When a single Hf adatom on θ-TaN(0001), with a full layer of NH in the places of the next N is calculated with rev-vdW-DF2 (remark: it has partly or wholly broken a bond of the surface; an idealized termination), the distance to the nearest H atom (at its lowest site) is 1.92 Å, the height above the clean surface's outermost atom (at its lowest site) is 0.24 Å, the Bader charge (at its lowest site) is 2.09 e and the magnitude of its Hirshfeld spin moment (at its lowest site) is 0.00 μB.
When an isolated Mg adatom on H-terminated Ge(100)-(2×1) (one H per dimer atom) is calculated with r2SCAN+rVV10, the distance to the nearest H atom (at its lowest site) is 3.04 Å, the height above the clean surface's outermost atom (at its lowest site) is -0.30 Å, the Bader charge (at its lowest site) is 0.52 e and the magnitude of its Hirshfeld spin moment (at its lowest site) is 0.00 μB.